Relaxed structures from a DFT study of interstitial H near the interface of amorphous SiO2 on monolayer MoS2

They can include metastable forms and reference structures, such as a clean host or a free molecule. Learned potentials proposed many of the starting structures, and made any amorphous part.

A periodic cell (H9Mo16O86S32Si41, net moment 1 μB), relaxed in r2SCAN+rVV10:
184
Lattice="12.6898 0 0 0 10.9897 0 0 0 22.2049" pbc="T T T"
S 4.009 0.065 1.436
S 7.188 0.066 1.438
S 10.362 0.061 1.446
S 2.424 2.813 1.439
S 5.607 2.806 1.434
S 8.783 2.81 1.447
S 11.948 2.812 1.449
S 0.842 5.562 1.449
S 4.012 5.55 1.432
S 7.205 5.554 1.447
S 5.608 8.306 1.443
S 0.836 0.066 1.45
S 10.377 5.553 1.472
S 2.426 8.308 1.471
S 8.783 8.31 1.451
S 11.931 8.3 1.467
Mo 0.845 1.895 2.999
Mo 4.015 1.897 2.985
Mo 7.19 1.894 2.994
Mo 10.363 1.891 3.002
Mo 2.43 4.641 2.996
Mo 5.603 4.637 2.985
Mo 8.783 4.633 3.009
Mo 11.959 4.64 3.009
Mo 0.835 7.385 3.013
Mo 4.018 7.379 2.99
Mo 7.197 7.388 2.995
Mo 10.356 7.39 3.015
Mo 5.598 10.147 2.989
Mo 8.767 10.137 2.996
Mo 11.944 10.137 3.006
Mo 2.428 10.15 3.003
S 4.016 0.079 4.543
S 7.182 0.066 4.549
S 10.348 0.053 4.54
S 2.436 2.81 4.548
S 5.601 2.812 4.542
S 11.954 2.81 4.548
S 4.023 5.551 4.542
S 7.186 5.553 4.546
S 5.605 8.304 4.529
S 0.842 0.069 4.56
S 8.776 2.8 4.558
S 0.853 5.554 4.564
S 10.369 5.553 4.562
S 2.437 8.308 4.55
S 8.765 8.309 4.559
S 11.944 8.309 4.569
H 5.013 8.954 6.626
H 11.015 6.412 6.756
O 11.004 1.369 7.143
H 10.924 0.441 7.387
O 4.679 9.488 7.36
O 10.943 3.923 7.696
O 10.967 6.579 7.711
H 10.29 8.34 7.743
O 9.759 9.152 7.826
O 0.601 2.658 7.911
Si 11.655 2.519 8.046
O 7.246 9.88 8.069
Si 5.683 10.083 8.458
Si 10.79 5.24 8.623
O 5.285 0.642 8.719
Si 8.456 9.064 8.771
O 3.095 2.145 8.878
O 8.028 7.538 9.11
Si 1.535 2.323 9.2
O 9.311 5.248 9.295
Si 4.555 1.819 9.519
O 5.505 3.116 9.488
O 6.578 5.418 9.524
O 11.392 2.222 9.649
O 0.942 0.912 9.819
O 11.957 5.194 9.752
Si 8.019 6.095 9.8
O 5.522 9.311 9.877
O 8.764 9.75 10.211
O 1.277 3.486 10.327
Si 5.524 4.492 10.321
O 4.022 5.075 10.355
Si 12.149 1.062 10.483
O 1.634 6.079 10.471
O 11.224 10.723 10.464
Si 0.552 4.892 10.672
O 3.721 7.609 10.731
O 4.386 1.517 11.11
Si 3.117 6.18 11.09
Si 4.539 8.926 11.069
Si 9.726 10.66 11.087
O 9.128 1.189 11.179
O 3.447 10.094 11.346
O 8.095 6.074 11.428
O 5.897 4.343 11.908
O 12.431 1.467 12.037
O 10.54 5.983 12.027
Si 3.742 0.477 12.152
O 9.139 3.643 12.2
O 0.165 4.98 12.274
O 6.982 2.097 12.432
Si 8.606 2.122 12.394
Si 9.125 5.271 12.359
O 5.46 8.73 12.402
O 0.699 10.064 12.617
O 9.779 10.078 12.617
O 2.365 1.109 12.714
O 3.069 5.987 12.717
Si 0.83 0.67 12.92
Si 11.876 6.099 12.919
O 12.503 7.592 12.859
Si 6.068 3.263 13.085
O 4.781 0.079 13.344
O 7.32 10.317 13.527
Si 0.661 8.76 13.557
Si 5.791 9.816 13.558
O 4.653 2.778 13.723
O 9.066 1.33 13.767
O 2.179 8.242 13.819
Si 8.859 10.7 13.802
O 8.842 5.569 13.921
Si 2.772 6.751 14.107
O 6.902 3.831 14.369
O 0.44 0.909 14.47
O 11.407 5.909 14.472
O 1.622 6.028 15.024
O 4.163 6.851 14.951
O 5.588 9.108 14.992
O 0.001 9.289 14.996
Si 9.899 5.943 15.066
Si 4.053 2.853 15.231
O 2.773 3.807 15.236
O 9.325 10.053 15.216
O 9.377 7.416 15.554
Si 0.323 10.781 15.617
O 3.612 1.397 15.77
Si 4.854 7.978 15.88
Si 6.738 3.664 15.971
Si 1.839 4.809 16.077
O 5.156 3.483 16.244
Si 9.176 8.838 16.237
O 9.901 4.91 16.301
O 1.693 10.702 16.446
O 7.513 2.34 16.522
H 11.42 8.832 16.5
O 11.811 0.209 16.573
O 0.526 3.971 16.579
O 7.354 4.924 16.794
O 3.706 8.699 16.761
O 5.979 7.412 16.926
Si 2.725 0.838 16.995
O 10.669 8.872 17.138
O 7.963 9.056 17.252
O 2.541 5.376 17.432
O 9.648 1.19 17.534
Si 8.823 4.896 17.514
O 1.893 2.018 17.707
Si 11.175 0.888 17.889
Si 8.361 2.087 17.89
Si 0.66 3.051 17.937
O 3.67 0.075 18.051
Si 6.676 8.368 18.055
Si 3.885 9.466 18.182
O 12.008 2.212 18.28
O 8.898 3.546 18.395
O 9.174 6.195 18.379
O 5.457 9.291 18.612
O 0.005 8.556 18.666
Si 11.197 9.111 18.801
O 7.549 1.268 19.009
Si 2.164 5.246 19.023
O 11.182 10.702 19.03
O 1.053 4.048 19.143
O 2.736 8.868 19.145
H 6.763 1.615 19.435
O 7.381 7.736 19.359
O 1.477 6.604 19.553
Si 8.879 7.162 19.645
Si 1.327 8.203 19.61
O 10.058 8.315 19.583
O 3.534 4.922 19.804
H 3.561 4.971 20.766
O 8.988 6.383 21.021
O 0.859 8.796 21.017
H 8.254 6.225 21.631
H 1.426 8.716 21.803

A periodic cell (H9Mo16O86S32Si41, net moment 1 μB), relaxed in r2SCAN+rVV10:
184
Lattice="12.6898 0 0 0 10.9897 0 0 0 22.2049" pbc="T T T"
S 0.849 0.009 1.524
S 4.018 0.01 1.519
S 7.191 0.009 1.517
S 10.368 0.002 1.514
S 2.435 2.763 1.517
S 5.611 2.757 1.517
S 8.784 2.751 1.513
S 11.956 2.757 1.512
S 0.855 5.511 1.52
S 4.022 5.503 1.524
S 7.194 5.497 1.521
S 10.372 5.503 1.517
S 11.947 8.246 1.53
S 5.609 8.251 1.523
S 8.785 8.258 1.52
S 2.446 8.25 1.556
Mo 0.853 1.843 3.074
Mo 4.023 1.845 3.071
Mo 7.197 1.84 3.073
Mo 10.369 1.837 3.07
Mo 2.437 4.59 3.082
Mo 5.608 4.585 3.078
Mo 8.787 4.581 3.071
Mo 11.956 4.591 3.069
Mo 0.846 7.334 3.087
Mo 4.03 7.327 3.087
Mo 7.204 7.333 3.07
Mo 10.363 7.333 3.079
Mo 2.437 10.094 3.088
Mo 5.606 10.088 3.077
Mo 8.777 10.08 3.073
Mo 11.953 10.081 3.079
S 0.845 0.017 4.641
S 4.023 0.026 4.631
S 7.193 0.012 4.633
S 10.357 0.002 4.618
S 2.438 2.755 4.634
S 5.611 2.754 4.633
S 8.787 2.751 4.632
S 11.956 2.766 4.612
S 0.844 5.501 4.641
S 4.026 5.497 4.641
S 7.202 5.5 4.628
S 10.365 5.497 4.627
S 5.623 8.246 4.622
S 8.777 8.249 4.634
S 11.947 8.25 4.642
S 2.439 8.254 4.642
H 4.863 8.762 6.859
O 11.116 1.386 7.128
H 11.812 6.732 7.215
O 4.61 9.541 7.365
H 10.798 0.558 7.503
O 10.978 3.986 7.659
H 10.238 8.374 7.692
O 9.708 9.188 7.747
O 11.025 6.669 7.767
O 0.631 2.748 7.906
Si 11.689 2.585 8.041
O 7.199 9.883 7.994
Si 5.658 10.112 8.452
Si 10.834 5.287 8.622
O 5.28 0.675 8.676
Si 8.424 9.109 8.727
O 3.101 2.166 8.846
O 8.024 7.584 9.088
Si 1.548 2.356 9.197
O 9.338 5.327 9.222
O 5.513 3.152 9.423
Si 4.563 1.856 9.493
O 6.619 5.434 9.466
O 11.394 2.275 9.625
O 11.999 5.165 9.738
O 0.923 0.941 9.763
Si 8.04 6.137 9.775
O 5.549 9.337 9.866
O 8.732 9.843 10.132
O 4.052 5.146 10.236
O 1.315 3.494 10.349
Si 5.54 4.529 10.259
O 1.652 6.091 10.425
O 11.193 10.773 10.407
Si 12.14 1.095 10.456
Si 0.585 4.902 10.687
O 3.71 7.666 10.673
Si 3.144 6.216 11.024
Si 9.696 10.722 11.047
O 9.115 1.255 11.13
O 4.408 1.568 11.08
Si 4.538 8.969 11.052
O 3.465 10.158 11.286
O 8.118 6.1 11.394
O 5.872 4.385 11.847
O 12.432 1.498 12
O 10.563 6.001 11.98
Si 3.747 0.529 12.122
O 9.144 3.688 12.179
O 0.186 5.013 12.272
O 6.981 2.159 12.4
Si 8.605 2.168 12.369
Si 9.147 5.313 12.352
O 5.446 8.763 12.385
O 0.736 10.101 12.501
O 3.133 5.988 12.639
O 9.734 10.117 12.556
O 2.364 1.167 12.653
O 12.531 7.631 12.741
Si 0.837 0.692 12.88
Si 11.889 6.155 12.891
Si 6.059 3.322 13.044
O 4.773 0.116 13.313
Si 0.695 8.796 13.452
Si 5.778 9.85 13.548
O 7.303 10.355 13.519
O 9.063 1.363 13.721
O 4.656 2.808 13.681
O 2.218 8.255 13.673
Si 8.854 10.73 13.788
O 8.868 5.633 13.901
Si 2.78 6.768 14.014
O 6.873 3.937 14.315
O 0.45 0.9 14.426
O 11.409 6.01 14.437
O 1.593 6.041 14.875
O 4.137 6.865 14.908
O 0.062 9.299 14.874
O 5.527 9.143 14.969
Si 9.905 6.066 15.059
Si 4.054 2.879 15.191
O 2.807 3.87 15.182
O 9.353 10.117 15.179
O 9.336 7.502 15.533
Si 0.278 10.754 15.569
O 3.562 1.431 15.706
Si 4.811 7.994 15.848
Si 6.756 3.71 15.917
Si 1.795 4.847 15.96
O 5.18 3.464 16.212
O 9.91 5.012 16.283
Si 9.248 8.933 16.27
O 7.585 2.387 16.387
O 0.505 3.961 16.434
O 1.638 10.728 16.436
O 11.761 0.243 16.486
O 3.656 8.71 16.731
O 7.356 4.95 16.78
Si 2.676 0.87 16.937
O 5.924 7.423 16.899
H 12.229 6.517 17.119
O 7.861 9.161 17.102
O 10.526 8.961 17.241
O 2.447 5.462 17.318
O 9.6 1.158 17.55
Si 8.836 4.943 17.493
O 1.883 2.075 17.663
Si 11.153 0.871 17.836
Si 8.351 2.132 17.806
Si 0.607 3.077 17.819
O 3.652 0.122 17.983
Si 6.67 8.432 17.953
Si 3.856 9.509 18.13
O 11.966 2.236 18.173
O 8.934 3.562 18.328
O 9.157 6.191 18.441
O 5.447 9.363 18.532
H 6.774 0.821 18.749
O 12.672 8.587 18.722
Si 11.145 9.136 18.722
O 7.342 1.572 18.937
Si 2.102 5.289 18.91
O 0.967 4.114 19.011
O 11.232 10.742 19.019
O 2.724 8.941 19.131
O 7.402 7.838 19.267
H 3.94 4.153 19.497
O 1.53 6.647 19.534
Si 8.886 7.254 19.632
Si 1.318 8.246 19.592
O 3.438 4.931 19.749
O 10.102 8.341 19.692
O 8.859 6.566 21.086
O 0.948 8.771 21.069
H 8.083 6.07 21.361
H 1.62 8.693 21.758

A periodic cell (H9Mo16O86S32Si41, charge +1), relaxed in r2SCAN+rVV10:
184
Lattice="12.6898 0 0 0 10.9897 0 0 0 22.2049" pbc="T T T"
S 0.794 0.012 1.529
S 3.966 0.013 1.521
S 7.14 0.012 1.52
S 10.317 0.006 1.522
S 2.383 2.764 1.521
S 5.559 2.757 1.518
S 8.734 2.754 1.52
S 11.904 2.759 1.52
S 0.801 5.512 1.526
S 3.969 5.503 1.523
S 7.149 5.501 1.522
S 10.325 5.503 1.53
S 11.892 8.248 1.539
S 5.558 8.253 1.523
S 8.735 8.26 1.527
S 2.387 8.254 1.551
Mo 0.801 1.845 3.079
Mo 3.972 1.846 3.073
Mo 7.146 1.843 3.077
Mo 10.318 1.84 3.078
Mo 2.387 4.591 3.084
Mo 5.557 4.587 3.075
Mo 8.736 4.582 3.079
Mo 11.906 4.592 3.078
Mo 0.794 7.336 3.092
Mo 3.976 7.329 3.082
Mo 7.152 7.336 3.073
Mo 10.311 7.334 3.088
Mo 2.384 10.095 3.089
Mo 5.554 10.09 3.078
Mo 8.724 10.083 3.078
Mo 11.9 10.084 3.087
S 0.795 0.018 4.646
S 3.971 0.026 4.634
S 7.139 0.014 4.637
S 10.302 0.004 4.625
S 2.388 2.757 4.637
S 5.558 2.758 4.634
S 8.734 2.753 4.638
S 11.907 2.767 4.619
S 0.797 5.503 4.646
S 3.976 5.501 4.639
S 7.147 5.502 4.63
S 10.314 5.498 4.637
S 5.566 8.247 4.62
S 2.389 8.256 4.641
S 8.722 8.252 4.64
S 11.896 8.252 4.649
H 4.887 8.774 6.836
O 11.156 1.342 7.127
H 11.796 6.674 7.185
O 4.623 9.515 7.393
H 10.803 0.523 7.489
O 10.995 3.948 7.67
H 10.267 8.36 7.705
O 11.043 6.631 7.786
O 9.733 9.17 7.767
O 0.648 2.715 7.929
Si 11.706 2.544 8.043
O 7.216 9.851 8.019
Si 5.676 10.087 8.468
Si 10.847 5.247 8.632
O 5.304 0.653 8.697
Si 8.448 9.083 8.742
O 3.118 2.141 8.868
O 8.06 7.56 9.12
Si 1.566 2.329 9.217
O 9.354 5.285 9.242
O 5.53 3.13 9.432
Si 4.583 1.833 9.504
O 6.636 5.421 9.469
O 11.398 2.228 9.627
O 0.946 0.918 9.803
O 11.993 5.119 9.77
Si 8.062 6.106 9.786
O 5.558 9.33 9.896
Si 5.553 4.516 10.249
O 4.067 5.135 10.223
O 8.754 9.822 10.15
O 1.329 3.464 10.374
O 1.65 6.064 10.423
O 11.23 10.731 10.45
Si 12.154 1.07 10.47
Si 0.592 4.871 10.698
O 3.684 7.659 10.652
Si 3.147 6.199 10.999
Si 4.517 8.952 11.049
O 4.427 1.549 11.098
Si 9.727 10.683 11.064
O 9.161 1.222 11.168
O 3.45 10.147 11.295
O 8.136 6.052 11.412
O 5.885 4.372 11.841
O 12.429 1.495 12.021
O 10.582 5.987 12.017
Si 3.749 0.515 12.127
O 9.19 3.653 12.233
O 0.212 5.001 12.293
O 7.009 2.141 12.396
Si 8.632 2.138 12.392
Si 9.17 5.282 12.368
O 5.393 8.717 12.405
O 0.735 10.106 12.54
O 3.152 5.969 12.62
O 9.748 10.07 12.58
O 2.374 1.163 12.681
O 12.537 7.622 12.788
Si 0.844 0.704 12.889
Si 11.914 6.133 12.914
Si 6.083 3.307 13.026
O 4.758 0.086 13.333
Si 0.732 8.782 13.455
Si 5.755 9.812 13.544
O 7.283 10.31 13.478
O 4.684 2.794 13.672
O 2.254 8.247 13.652
O 9.051 1.31 13.756
Si 8.821 10.683 13.766
O 8.889 5.614 13.925
Si 2.805 6.751 13.987
O 6.901 3.915 14.305
O 0.459 0.915 14.454
O 11.44 5.981 14.47
O 1.615 6.045 14.868
O 4.149 6.849 14.9
O 0.151 9.285 14.916
O 5.566 9.114 14.987
Si 9.94 5.975 15.083
Si 4.085 2.884 15.175
O 2.834 3.87 15.171
O 9.263 10.022 15.181
Si 0.379 10.751 15.566
O 3.61 1.432 15.703
O 9.365 7.395 15.652
Si 4.808 7.974 15.846
Si 6.773 3.694 15.902
Si 1.836 4.856 15.951
O 5.198 3.476 16.205
Si 9.116 8.842 16.249
O 9.954 4.918 16.304
O 7.572 2.351 16.386
O 0.552 3.96 16.434
O 11.774 0.064 16.515
O 1.674 10.789 16.502
O 3.659 8.71 16.724
H 11.089 9.811 16.674
O 7.395 4.921 16.77
O 5.895 7.369 16.909
Si 2.765 0.904 16.966
O 7.851 9.056 17.21
O 10.541 9.074 17.169
O 2.47 5.471 17.318
O 9.674 1.182 17.453
Si 8.86 4.876 17.501
O 2.004 2.126 17.695
Si 11.191 0.882 17.837
Si 8.366 2.076 17.777
Si 0.699 3.091 17.816
O 3.734 0.119 17.985
Si 6.608 8.324 18.021
O 12.083 2.179 18.114
Si 3.847 9.494 18.134
O 8.93 3.498 18.342
O 9.184 6.135 18.438
O 5.411 9.273 18.593
H 6.666 0.868 18.656
O 12.615 8.57 18.701
Si 11.121 9.14 18.799
O 7.447 1.372 18.895
Si 2.123 5.309 18.913
O 0.996 4.123 19.02
O 11.193 10.747 19.023
O 2.656 8.986 19.096
O 7.331 7.679 19.309
O 1.508 6.667 19.497
Si 8.838 7.157 19.642
Si 1.287 8.253 19.586
O 9.991 8.334 19.586
H 3.902 4.161 19.668
O 3.449 4.999 19.774
O 0.865 8.787 21.037
O 8.93 6.5 21.09
H 8.163 6.125 21.538
H 1.476 8.691 21.784

A periodic cell (H9Mo16O86S32Si41, charge +1), relaxed in r2SCAN+rVV10:
184
Lattice="12.6898 0 0 0 10.9897 0 0 0 22.2049" pbc="T T T"
S 0.844 0.038 1.489
S 4.016 0.04 1.481
S 7.19 0.039 1.48
S 10.367 0.032 1.483
S 2.433 2.792 1.48
S 5.61 2.786 1.479
S 8.784 2.782 1.481
S 11.954 2.786 1.48
S 0.852 5.539 1.486
S 4.019 5.53 1.484
S 7.197 5.527 1.485
S 10.374 5.53 1.491
S 2.438 8.28 1.513
S 5.608 8.279 1.484
S 8.785 8.286 1.487
S 11.942 8.275 1.5
Mo 0.852 1.871 3.039
Mo 4.022 1.874 3.033
Mo 7.196 1.869 3.038
Mo 10.368 1.867 3.039
Mo 2.437 4.619 3.044
Mo 5.607 4.614 3.038
Mo 8.787 4.61 3.041
Mo 11.957 4.62 3.038
Mo 4.026 7.356 3.044
Mo 7.202 7.362 3.035
Mo 10.361 7.361 3.049
Mo 2.434 10.122 3.049
Mo 5.604 10.118 3.038
Mo 8.774 10.109 3.038
Mo 11.95 10.11 3.049
Mo 0.844 7.363 3.053
S 0.846 0.045 4.606
S 7.189 0.04 4.597
S 10.352 0.03 4.585
S 4.021 0.054 4.593
S 2.438 2.784 4.597
S 5.608 2.784 4.594
S 8.784 2.779 4.599
S 11.958 2.794 4.58
S 0.847 5.53 4.607
S 4.025 5.528 4.601
S 7.197 5.529 4.593
S 10.366 5.526 4.598
S 2.438 8.283 4.603
S 5.616 8.275 4.581
S 8.773 8.278 4.6
S 11.946 8.278 4.611
H 4.907 8.838 6.739
O 11.273 1.325 7.097
H 11.731 6.65 7.145
H 10.651 0.648 7.382
O 4.616 9.525 7.35
O 10.976 3.956 7.671
H 10.256 8.369 7.702
O 11.028 6.635 7.805
O 9.701 9.165 7.754
O 0.656 2.762 7.924
Si 11.718 2.563 8.019
O 7.2 9.857 8.021
Si 5.652 10.078 8.448
Si 10.827 5.248 8.643
O 5.289 0.642 8.705
Si 8.423 9.068 8.735
O 3.118 2.151 8.875
O 8.019 7.543 9.091
Si 1.563 2.334 9.206
O 9.334 5.284 9.259
Si 4.576 1.823 9.515
O 5.528 3.116 9.475
O 6.602 5.41 9.507
O 11.386 2.226 9.597
O 0.935 0.908 9.753
O 11.982 5.114 9.779
Si 8.032 6.104 9.788
O 5.509 9.291 9.857
O 8.74 9.777 10.157
Si 5.546 4.491 10.311
O 4.047 5.085 10.33
Si 12.139 1.049 10.412
O 1.313 3.444 10.386
O 11.208 10.718 10.408
O 1.639 6.046 10.487
Si 0.574 4.848 10.712
O 3.692 7.616 10.74
Si 9.711 10.667 11.047
O 9.125 1.2 11.137
O 4.41 1.518 11.103
Si 3.131 6.165 11.085
Si 4.537 8.921 11.065
O 3.454 10.1 11.34
O 8.113 6.081 11.413
O 5.904 4.342 11.898
O 12.434 1.451 11.969
O 10.551 5.947 12.014
Si 3.768 0.48 12.145
O 9.124 3.64 12.176
O 0.18 4.956 12.312
O 6.978 2.087 12.414
Si 8.602 2.115 12.369
Si 9.122 5.262 12.357
O 5.466 8.727 12.388
O 0.716 10.064 12.582
O 9.779 10.076 12.568
O 2.376 1.112 12.686
O 3.09 5.967 12.712
O 12.507 7.574 12.799
Si 0.842 0.685 12.853
Si 11.867 6.071 12.922
Si 6.07 3.254 13.073
O 4.795 0.074 13.339
Si 0.721 8.717 13.414
Si 5.81 9.808 13.549
O 7.336 10.308 13.514
O 9.081 1.322 13.727
O 4.648 2.769 13.704
O 2.194 8.222 13.8
Si 8.88 10.689 13.785
O 8.853 5.565 13.915
Si 2.797 6.717 14.106
O 0.415 0.904 14.396
O 6.897 3.823 14.357
O 11.402 5.983 14.478
O 12.659 9.31 14.926
O 1.616 6.028 15.006
O 4.173 6.837 14.953
O 5.584 9.101 14.975
Si 9.878 5.993 15.076
Si 4.053 2.836 15.214
O 2.801 3.829 15.229
O 9.39 10.065 15.175
O 9.341 7.449 15.536
H 12.157 8.712 15.521
Si 0.263 10.899 15.62
O 3.545 1.388 15.725
Si 4.872 7.971 15.876
Si 6.76 3.621 15.959
Si 1.829 4.803 16.064
O 5.179 3.397 16.242
O 9.899 4.946 16.3
Si 9.288 8.883 16.268
O 1.624 10.709 16.422
O 11.72 0.334 16.488
O 7.58 2.308 16.471
O 0.518 3.95 16.543
O 3.71 8.694 16.744
O 7.348 4.883 16.797
O 5.992 7.416 16.928
Si 2.689 0.835 16.973
O 10.685 8.901 17.114
O 7.96 9.124 17.171
O 2.51 5.38 17.419
Si 8.822 4.89 17.515
O 9.581 1.103 17.693
O 1.857 2.006 17.697
Si 11.145 0.867 17.918
Si 8.328 2.094 17.907
Si 0.62 3.047 17.917
O 3.644 0.072 18.012
Si 6.728 8.415 17.998
Si 3.906 9.467 18.16
O 11.966 2.219 18.266
O 8.933 3.531 18.377
O 9.142 6.169 18.414
O 5.503 9.363 18.544
O 0.071 8.489 18.618
Si 11.24 9.054 18.653
H 6.776 0.793 18.918
O 7.319 1.574 19.049
Si 2.165 5.221 19.019
O 11.326 10.651 18.985
O 1.031 4.042 19.118
O 2.786 8.863 19.147
O 7.438 7.824 19.321
O 1.573 6.592 19.596
Si 8.926 7.217 19.629
Si 1.363 8.189 19.589
O 10.158 8.288 19.582
H 3.927 4.042 19.778
O 3.488 4.889 19.875
O 0.9 8.79 21.002
O 8.973 6.534 21.074
H 8.19 6.126 21.459
H 1.5 8.723 21.759

A periodic cell (H9Mo16O86S32Si41, charge +1), relaxed in r2SCAN+rVV10:
184
Lattice="12.6898 0 0 0 10.9897 0 0 0 22.2049" pbc="T T T"
S 0.455 0.11 1.52
S 3.635 0.116 1.515
S 6.808 0.115 1.529
S 9.976 0.107 1.528
S 2.049 2.869 1.515
S 5.231 2.863 1.521
S 8.4 2.861 1.532
S 11.565 2.865 1.524
S 0.461 5.613 1.534
S 3.637 5.605 1.526
S 6.818 5.608 1.542
S 11.555 8.348 1.542
S 5.23 8.355 1.534
S 9.995 5.604 1.555
S 2.055 8.35 1.556
S 8.4 8.369 1.556
Mo 0.468 1.944 3.071
Mo 6.811 1.946 3.086
Mo 9.983 1.94 3.084
Mo 3.637 1.951 3.067
Mo 2.051 4.692 3.084
Mo 5.224 4.689 3.083
Mo 8.404 4.686 3.097
Mo 11.573 4.691 3.094
Mo 0.459 7.439 3.096
Mo 3.643 7.434 3.087
Mo 6.817 7.442 3.095
Mo 9.979 7.438 3.107
Mo 2.048 10.198 3.078
Mo 5.218 10.196 3.082
Mo 8.388 10.189 3.094
Mo 11.565 10.186 3.087
S 0.466 0.119 4.638
S 3.625 0.132 4.624
S 6.799 0.119 4.647
S 9.97 0.106 4.631
S 2.054 2.857 4.631
S 5.219 2.859 4.638
S 8.4 2.852 4.65
S 11.579 2.857 4.62
S 3.639 5.602 4.641
S 6.81 5.602 4.646
S 2.055 8.364 4.642
S 5.222 8.357 4.634
S 0.468 5.606 4.654
S 9.982 5.598 4.659
S 8.391 8.359 4.663
S 11.567 8.361 4.656
H 4.784 9.369 6.713
O 11.078 1.24 7.081
H 12.003 6.574 7.058
O 4.723 10.128 7.304
H 10.784 0.396 7.442
O 11.147 3.836 7.623
O 11.28 6.536 7.694
O 0.712 2.41 7.819
H 10.327 8.37 7.754
O 9.764 9.153 7.86
Si 11.762 2.383 7.984
O 7.24 9.793 8.133
Si 11.099 5.165 8.556
Si 5.725 10.184 8.562
O 3.19 1.746 8.812
Si 8.473 9.008 8.828
Si 1.632 2.003 9.103
O 8.141 7.455 9.14
O 5.593 0.688 9.188
O 9.659 5.287 9.262
O 5.252 3.292 9.421
O 7.034 5.106 9.482
O 11.474 2.077 9.572
O 12.274 4.99 9.647
O 0.945 0.647 9.731
Si 4.58 1.852 9.655
O 5.319 9.105 9.703
Si 8.325 6.008 9.806
O 4.571 5.759 10.146
O 1.497 3.189 10.213
Si 5.693 4.615 10.218
O 1.988 5.766 10.21
O 8.716 9.719 10.265
Si 12.173 0.878 10.412
O 11.193 10.578 10.428
Si 0.879 4.646 10.528
O 3.299 7.885 10.879
Si 3.298 6.291 10.968
Si 4.388 9.046 11.005
Si 9.722 10.615 11.116
O 9.225 1.188 11.159
O 3.513 10.389 11.181
O 4.295 1.821 11.27
O 8.409 6.033 11.437
O 5.853 4.402 11.828
O 12.439 1.286 11.958
O 0.561 4.769 12.114
O 10.883 5.814 12.069
Si 3.7 0.637 12.202
O 7.084 2.209 12.298
O 9.33 3.64 12.309
O 5.361 8.847 12.303
Si 8.711 2.143 12.36
Si 9.424 5.259 12.415
O 3.297 5.875 12.559
O 0.797 9.873 12.586
O 9.739 10.07 12.658
O 2.278 1.074 12.83
Si 0.768 0.491 12.919
Si 12.255 5.751 12.92
Si 6.184 3.359 12.983
O 0.092 7.288 13.016
O 4.728 0.157 13.365
Si 5.723 9.872 13.507
O 7.252 10.375 13.455
Si 0.899 8.572 13.555
O 9.049 1.346 13.743
O 2.459 8.122 13.705
Si 8.788 10.729 13.805
O 4.921 2.852 13.867
O 9.11 5.752 13.944
Si 3.015 6.62 13.964
O 7.142 4.06 14.135
O 11.809 5.117 14.329
O 0.188 0.67 14.419
O 4.385 6.714 14.843
O 1.887 5.862 14.894
O 5.527 9.119 14.922
H 12.376 4.691 14.978
O 0.373 9.079 15.018
O 9.147 10.204 15.28
Si 4.505 2.932 15.436
Si 9.16 6.174 15.442
O 3.2 3.819 15.579
Si 0.586 10.59 15.569
Si 7.201 3.8 15.712
O 8.693 7.669 15.674
Si 4.897 7.919 15.794
O 2.146 10.842 15.9
O 4.224 1.479 16.06
O 8.079 2.525 16.128
Si 2.103 4.839 16.132
O 5.711 3.664 16.275
O 8.05 5.127 16.391
Si 8.922 9.106 16.419
O 0.773 3.942 16.526
O 10.326 5.689 16.485
O 3.681 8.502 16.691
O 6.04 7.397 16.843
Si 3.011 0.794 16.884
O 12.391 10.869 16.862
O 10.097 1.149 17.135
O 10.245 8.959 17.311
O 7.605 9.442 17.334
Si 8.859 2.096 17.488
O 2.568 5.581 17.493
O 2.09 1.92 17.576
Si 9.376 5.021 17.625
Si 11.486 0.743 17.861
Si 0.894 2.957 17.865
Si 6.561 8.376 18.046
O 3.619 10.841 18.03
O 9.459 3.509 18.068
Si 3.725 9.235 18.142
O 12.245 2.128 18.23
H 7.511 0.616 18.489
O 7.872 1.501 18.601
O 12.456 8.434 18.647
O 5.237 9.004 18.734
Si 10.989 9.103 18.754
O 9.268 5.968 18.865
O 2.488 8.683 19.003
O 1.282 3.933 19.09
Si 2.161 5.31 19.06
O 11.14 10.704 19.076
O 7.411 7.662 19.202
O 1.223 6.494 19.623
Si 1.072 8.105 19.566
Si 8.837 7.22 19.823
O 9.997 8.348 19.801
O 3.549 5.187 19.87
H 3.537 5.176 20.833
O 0.707 8.774 20.979
O 8.672 6.71 21.323
H 7.878 6.245 21.61
H 1.31 8.691 21.731
